First-principles data

| crystal | space group | functional | remark | direct absorption onset at α = 1 μm⁻¹ [eV] | calculated excess of the optical onset over the energy gap [eV] | direct absorption onset at α = 10 μm⁻¹ [eV] | direct-transition absorption coefficient α(589 nm) [per μm] | ideal solar cell efficiency for a 0.5 μm thick absorber with direct absorption only [%] |
|---|---|---|---|---|---|---|---|---|
| Sn3(PO4)2 | C2/c | r²SCAN shifted to the HSE06 gap | - | 4.29 | 0.90 | 4.86 | 0.00 | 0.0 |
| triclinic C4H13N3NiO6V2 | P-1 | r²SCAN+rVV10 shifted to the HSE06 gap | - | 3.03 | 0.04 | 3.75 | 0.00 | 4.3 |
| tetragonal K2MnCl4·2H2O | I-42m | r²SCAN+U shifted to the HSE06 gap | - | 5.97 | 0.92 | 6.72 | 0.00 | 0.0 |
| monoclinic copper uranate | P21/c | r²SCAN shifted to the HSE06 gap | - | 3.40 | 0.20 | 3.54 | 0.00 | 1.9 |
| triclinic C12H13NO4 | P-1 | r²SCAN+rVV10 shifted to the HSE06 gap | - | 3.47 | 0.36 | 3.49 | 0.00 | 1.2 |
| monoclinic K4(H2P2O7)2·H2O | C2/c | r²SCAN shifted to the HSE06 gap | - | 7.95 | 0.83 | 8.98 | 0.00 | 0.0 |
| tetragonal CuZnF4 | I-4 | r²SCAN shifted to the HSE06 gap | - | 5.78 | 0.43 | 7.04 | 0.00 | 0.0 |
| hexagonal Fe3(BO3)F3 | P63/m | r²SCAN+U shifted to the HSE06 gap | - | 4.76 | 1.13 | 5.45 | 0.00 | 0.0 |
| trigonal Fr3P2Cl9 | P-3m1 | r²SCAN+rVV10 shifted to the HSE06 gap | - | 2.95 | 0.09 | 3.19 | 0.00 | 4.9 |
| triclinic C12H20Ca2CuN6O22 | P-1 | r²SCAN+rVV10 shifted to the HSE06 gap | - | 4.50 | 0.56 | 4.85 | 0.00 | 0.0 |
| orthorhombic TeOF2 | Pnna | r²SCAN+rVV10 shifted to the HSE06 gap | - | 4.92 | 0.50 | 4.98 | 0.00 | 0.0 |
| trigonal GdTbO2S | P3m1 | r²SCAN shifted to the HSE06 gap | 4f levels left out | 4.60 | 0.52 | 5.13 | 0.00 | 0.0 |
| monoclinic CsKMnI4 | P21/m | r²SCAN+U+rVV10 shifted to the HSE06 gap | - | 4.53 | 0.06 | 4.97 | 0.00 | 0.0 |
| monoclinic titanium tetrafluoride | P21/c | r²SCAN+rVV10 shifted to the HSE06 gap | - | 6.95 | 0.10 | 7.14 | 0.00 | 0.0 |
| AgHBr | Fmmm | r²SCAN+rVV10 shifted to the HSE06 gap | - | 3.33 | 0.14 | 3.65 | 0.00 | 2.0 |
| tetragonal Ba5Er8Zn4O21 | I4/m | r²SCAN shifted to the HSE06 gap | 4f levels left out | 5.50 | 0.57 | 6.07 | 0.00 | 0.0 |